At the HSE06 on r²SCAN geometries level, a Zn atom (bonded to 4 O; 3.66 Å from the defect) (the lower in coupling of 2 such) at an O vacancy holding one H (charge -1; as H on metal; the missing O was bonded to 1 In and 3 Zn; nearest metals Zn at 1.9 Å, Zn at 2.0 Å, Zn at 2.1 Å, In at 2.6 Å and Zn at 3.1 Å) in a-InZnO (In:Zn = 1:5) (remark: such values missed their lab check; a learned potential made the glass; metals trap two of the electrons, and in HSE06 such forms are almost never as stable as charge +1) shows a ⁶⁷Zn quadrupole coupling constant (C_Q) of -35.1 MHz.